DFT results

Calculations on the lithium oxide(101) surface (P4₂/mnm, no. 136) (12.4 Å slab) with MACE-MPA-0 (machine-learned potential) yield a surface energy σ of 0.84 J m-2.
Calculations on the (100) surface of LaRh2P2 (P4/nmm) (8.3 Å film) with vdW-DF3-opt2 (remark: doubtful: it includes the strain energy of another functional's geometry) yield a surface energy σ of 1.35 J m-2.
With r2SCAN+SOC, we obtain for the Fr₂NbSeBr₅(100) surface (I4mm, no. 107) (7.6 Å slab) (remark: doubtful: it includes the strain energy of another functional's geometry) a surface energy σ of 0.10 J m-2.
Calculations on the CaLa₂Pd₂(100) surface (P4/mbm, no. 127) (11.9 Å slab) with PET-OMAD-S (machine-learned potential) yield a surface energy σ of 0.81 J m-2.
With PET-OMat-S (machine-learned potential), we obtain for the FeCo₃Pt(010) surface (P2₁/m, no. 11) (7.2 Å slab) a surface energy σ of 2.29 J m-2.
Calculations on the Sc₄RhPd₂Ga(101̄0) surface (R3̄m, no. 166) (5.3 Å slab) with r2SCAN+SOC (remark: doubtful: it includes the strain energy of another functional's geometry) yield a surface energy σ of 1.52 J m-2.
Calculations on the Y₃GeC(100) surface (Cmcm, no. 63) (3.7 Å slab) with r2SCAN+SOC (remark: doubtful: the cells may differ in a second way, such as a distortion that only some of them made, so their differences needn't come from the stated change) yield a surface energy σ of 1.01 J m-2.
With r2SCAN+SOC, we obtain for the YZrGe(100) surface (P4/nmm, no. 129) (4.1 Å slab) (remark: doubtful: it includes the strain energy of another functional's geometry) a surface energy σ of 1.47 J m-2.
With LDA, we obtain for the silver antimony telluride(110) surface (Fd3̄m, no. 227) (6.0 Å slab) (remark: doubtful: it includes the strain energy of another functional's geometry) a surface energy σ of 0.36 J m-2.
Calculations on the HfPdCuIn(110) surface (F4̄3m, no. 216) (6.8 Å slab) with PET-OMAD-S (machine-learned potential) yield a surface energy σ of 1.50 J m-2.
Calculations on the (11-20) surface of MnFe2Ni (P-6m2) (6.1 Å film) with MEAM (force field) yield a surface energy σ of 2.03 J m-2.
Calculations on the (110) surface of Cs5AgBr4 (I4/mmm) (3.6 Å film) with r2SCAN yield a surface energy σ of 0.10 J m-2.
Calculations on the (100) surface of Mg3ZnAl (C2/m) (10.4 Å film) with PET-OMat-S (machine-learned potential) yield a surface energy σ of 0.56 J m-2.
Calculations on the YNb₂Ru₃(110) surface (P4/mmm, no. 123) (8.9 Å slab) with PBEsol yield a surface energy σ of 2.01 J m-2.
Calculations on the Ba₂Sr₈Mg(110) surface (C2/m, no. 12) (18.2 Å slab) with HSEsol (remark: doubtful: it includes the strain energy of another functional's geometry) yield a surface energy σ of 0.40 J m-2.
Calculations on the Pd₃In(100) surface (Pmmn, no. 59) (4.6 Å slab) with r2SCAN yield a surface energy σ of 1.31 J m-2.
Calculations on the SrMgIn₃(100) surface (I4̄m2, no. 119) (7.0 Å slab) with WC yield a surface energy σ of 0.84 J m-2.
Calculations on the Hf₄TiN₄(001) surface (I4/m, no. 87) (6.8 Å slab) with WC (remark: doubtful: it includes the strain energy of another functional's geometry) yield a surface energy σ of 1.84 J m-2.
With PBEsol, we obtain for the LaGa₆(101) surface (P4/nbm, no. 125) (11.8 Å slab) a surface energy σ of 1.02 J m-2.
With MACE-MPA-0 (machine-learned potential), we obtain for the Sc₅CN₄(100) surface (I4/m, no. 87) (10.7 Å slab) a surface energy σ of 1.84 J m-2.
With PBEsol, we obtain for the V₂CGe MAX phase(112̄0) surface (7.4 Å slab) a surface energy σ of 2.76 J m-2.
Calculations on the Ga₃NPSb(112̄0) surface (P3m1, no. 156) (3.7 Å slab) with LDA (remark: doubtful: it includes the strain energy of another functional's geometry) yield a surface energy σ of 0.34 J m-2.
Calculations on the Ag₂SnSTe₂(100) surface (Cmc2₁, no. 36) (13.2 Å slab) with r2SCAN yield a surface energy σ of 0.12 J m-2.
With optB86b-vdW, we obtain for the MnSn(101̄1) surface (P6/mmm, no. 191) (4.2 Å slab) (remark: doubtful: it includes the strain energy of another functional's geometry) a surface energy σ of 1.56 J m-2.
With MACE-MPA-0 (machine-learned potential), we obtain for the LaSc₂Ga₄(001) surface (Immm, no. 71) (8.8 Å slab) a surface energy σ of 1.03 J m-2.
Calculations on the Pd₅Au₂Zn₂(010) surface (C2/m, no. 12) (6.0 Å slab) with HSE06 (remark: doubtful: it includes the strain energy of another functional's geometry) yield a surface energy σ of 1.32 J m-2.
With HSE06, we obtain for the Ti₂NbGe₆(001) surface (C222, no. 21) (20.2 Å slab) (remark: doubtful: it includes the strain energy of another functional's geometry) a surface energy σ of 1.82 J m-2.
Calculations on the CrFeCo₂(100) surface (I4̄m2, no. 119) (3.5 Å slab) with PBEsol yield a surface energy σ of 3.40 J m-2.
Calculations on the (110) surface of ScCuSnSe2Te (Cmcm) (11.3 Å film) with PET-OMat-S (machine-learned potential) yield a surface energy σ of 0.32 J m-2.
Calculations on the Ba₂Mg₃Pt₂(110) surface (C2/m, no. 12) (8.0 Å slab) with PBEsol yield a surface energy σ of 0.83 J m-2.
Calculations on the Au₃Cu₂Ge(110) surface (P4/mmm, no. 123) (8.8 Å slab) with HSE06 (remark: doubtful: it includes the strain energy of another functional's geometry) yield a surface energy σ of 0.81 J m-2.
Calculations on the Na₂Nb₂Se₃S(112̄0) surface (P3m1, no. 156) (7.0 Å slab) with HISS (remark: doubtful: it includes the strain energy of another functional's geometry) yield a surface energy σ of 1.07 J m-2.